Calculated properties

At the HSE06 on r2SCAN geometries level, an O atom (bonded to 2 Ga and 1 Zn at 1.84 to 1.93 Å) in low-density amorphous InGaZnO₄ (5.53 g/cm³) (sample 3, generated by quenching, no defect introduced) (remark: such values missed their lab check; a learned potential made the glass) shows a quadrupole coupling C_Q of ¹⁷O of 6.31 MHz.